{"formula": "Rb12NpO7", "sg": "R-3", "xc": "r2SCAN+rVV10", "magnetic moment [μB/atom]": 0.00}